Calculated properties

When orthorhombic Nb<sub>3</sub>Mo<sub>2</sub>Ir (Cmmm) is calculated with DFT (r2SCAN), the electronic density of states at the Fermi level N(E<sub>F</sub>) is 0.43 per eV per atom.
When cubic BaIn<sub>2</sub>O<sub>4</sub> (Fd-3m) is calculated with DFT (r2SCAN), the elastic stiffness constant C<sub>11</sub> is 135 GPa, the elastic stiffness constant C<sub>12</sub> is 115 GPa and the elastic stiffness constant C<sub>44</sub> is 43.9 GPa.
We ran DFT (r2SCAN) on rhombohedral Mg<sub>4</sub>Pd<sub>5</sub>Sn<sub>4</sub> (R3m) and found that its interband part of Im ε(ω) at a photon energy of 0.5 eV is 111, its interband part of Im ε(ω) at a photon energy of 0.75 eV is 41, its interband part of Im ε(ω) at a photon energy of 1 eV is 20, its interband part of Im ε(ω) at a photon energy of 1.25 eV is 12, its interband part of Im ε(ω) at a photon energy of 1.5 eV is 6.6 and its interband part of Im ε(ω) at a photon energy of 2 eV is 3.3.
When triclinic titanium(III) bromide (P-1) is calculated with r2SCAN+U+rVV10, the hole mass along an axis tilted 7° from [1−11] is 5.7 m_0, the m<sub>h</sub> at 19° to the (100) plane normal is 10 m_0 and the hole mass along an axis tilted 18° from [011] is 25 m_0.
When monoclinic GaSBr<sub>7</sub> (Pc) is calculated with r2SCAN+rVV10, the mean Bader atomic volume of gallium is 12.5 Å3, the mean Bader atomic volume of sulfur is 17.9 Å3 and the mean Bader atomic volume of bromine is 36.7 Å3.
We ran r2SCAN+rVV10 on trigonal PbAm<sub>3</sub>I<sub>8</sub> (P3m1) and found that its effective DOS N<sub>v</sub> (T = 300 K) is 1.5e+20 cm^-3, its spacing between the uppermost valence band and the next one of like spin is 0.00 eV and its absolute energy difference between the majority- and minority-spin VBMs is 2.38 eV.
We ran r2SCAN+rVV10 on tetragonal In<sub>2</sub>SnTe<sub>4</sub> (P-42m) and found that its minimum indium–tellurium bond distance d<sub>min</sub> is 2.82 angstrom and its minimum tin–tellurium bond distance d<sub>min</sub> is 3.07 angstrom.
We ran DFT (r2SCAN) on Sc2MnSi3 (P63/mmc) and found that its ⟨q<sub>Bader</sub>⟩(Sc) is 1.40 e, its ⟨q<sub>Bader</sub>⟩(Mn) is -0.12 e and its ⟨q<sub>Bader</sub>⟩(Si) is -0.89 e.
When ScMn4Al8 (I4/mmm) is calculated with DFT (r2SCAN), the ΔE<sub>f</sub> is -0.3 eV per atom.
We ran DFT (r2SCAN) on monoclinic Li2CeCu2S4 (C2/m) and found that its CBM effective mass is 24.00 m_0.
We ran DFT (r2SCAN) on trigonal Ba<sub>3</sub>CaOs<sub>2</sub>O<sub>9</sub> (P-3m1) and found that its magnetization M is 0.0 μ_B/atom.
We ran DFT (r2SCAN) on TaZn<sub>2</sub> Laves phase and found that its ΔE<sub>f</sub> is -0.2 eV per atom.
When hexagonal TiNi<sub>7</sub> (P-6m2) is calculated with DFT (r2SCAN), the V/N is 11 Å^3/atom.
We ran r2SCAN shifted to the HSE06 gap on KAgCeF6 (P-3) and found that its calculated onset energy in excess of the band gap E<sub>g</sub> is 0.01 eV, its photon energy at which the direct absorption coefficient reaches 10 μm⁻¹ is 2.54 eV, its optical absorption coefficient for vertical transitions at a wavelength of 589 nm is 0.00 per μm and its maximum theoretical PV efficiency for a 0.5-micrometer-thick absorber (direct absorption only) is 14.9 %.
We ran DFT (r2SCAN) on hexagonal Zr<sub>4</sub>AlSnC<sub>2</sub> (P-6m2) and found that its Re ε<sub>r</sub> at 633 nm wavelength is 2.6 and its imaginary part of the dielectric function at 633 nm is 15.
When Zr4Os2C (Fd-3m) is calculated with DFT (r2SCAN), the mean Bader atomic volume of zirconium is 13.7 Å3, the mean Bader atomic volume of osmium is 25.7 Å3 and the mean Bader atomic volume of carbon is 14.6 Å3.